With DFT (LDA), we obtain for V_Cu× (16-fold site) in C15b Cu₅Zr (24-atom cell, Zr-rich) (remark: doubtful: it includes the strain energy of another functional's geometry) an energy of formation of 2.16 eV.

Calculations on Si_C× (next to 3 Si and 1 Ti) in C₂SiTi [No. 186] (32-atom cell, from the pure elements) with DFT-r2SCAN (remark: doubtful: it includes the strain energy of another functional's geometry) yield an energy of formation of 3.23 eV.

Calculations on As_Sb× (site 3 of 3) in ordered AlAs₀.₅Sb₀.₅ [No. 1] (24-atom cell, from the pure elements) with DFT (LDA) (remark: doubtful: it includes the strain energy of another functional's geometry) yield an energy of formation of -0.69 eV.

Calculations on Pᵢ× in MoP [No. 156] (36-atom cell, Mo-rich) with PET-OMAD-S (machine-learned potential) yield an energy of formation of 6.13 eV.

With r2SCAN+rVV10, we obtain for a neutral Si vacancy (site 5 of 5) in Sn3Si5 [R3m] (32-atom cell, Si-rich) (remark: doubtful: it includes the strain energy of another functional's geometry) an energy of formation of 1.84 eV.

Calculations on V_F× (site 1 of 2) in trirutile F₆Li₂Ti (36-atom cell, from the pure elements) with DFT-PBE yield an energy of formation of 4.80 eV.

With DFT-r2SCAN, we obtain for V_Ge× in ordered Si₀.₈₇₅Ge₀.₁₂₅ [No. 215] (32-atom cell, Ge-rich) an energy of formation of 4.09 eV.

With DFT-PBEsol, we obtain for V_Ge× (site 2 of 2) in CGeSi₂ [No. 156] (32-atom cell, from the pure elements) (remark: doubtful) an energy of formation of -1.71 eV.

Calculations on Hᵢ× in La₂Sb [No. 139] (30-atom cell, Sb-rich) with PET-OMat-S (machine-learned potential) yield an energy of formation of -0.61 eV.

With SevenNet-0 (machine-learned potential), we obtain for V_Al× in Al₂In₅N₇ [No. 5] (28-atom cell, from the pure elements) an energy of formation of 9.35 eV.

Calculations on a neutral H interstitial in AlB2-type MgB2 [P6/mmm] (24-atom cell, B-rich) with DFT (LDA) yield an energy of formation of 0.45 eV.

Calculations on V_O× (3-fold site) in ordered Ba₀.₅Ca₀.₅TiO₃ [No. 38] (30-atom cell, from the pure elements) with DFT-PBE yield an energy of formation of 5.00 eV.

With DFT (LDA), we obtain for Cᵢ× in CSTi₂ [No. 194] (32-atom cell, from the pure elements) (remark: doubtful: it includes the strain energy of another functional's geometry) an energy of formation of 3.00 eV.

Calculations on V_Ge× in ordered Ge₀.₁Si₀.₉ [No. 119] (50-atom cell, Ge-rich) with DFT-PBEsol yield an energy of formation of 3.22 eV.

With vdW-DF-C09, we obtain for V_Ni× in Ge₄NiRu [No. 166] (24-atom cell, from the pure elements) (remark: doubtful: it includes the strain energy of another functional's geometry) an energy of formation of 0.89 eV.

With DFT (LDA), we obtain for V_S× (site 2 of 3) in ordered AlSe₀.₂₅S₀.₇₅ [No. 156] (32-atom cell, from the pure elements) (remark: doubtful: it includes the strain energy of another functional's geometry) an energy of formation of 4.05 eV.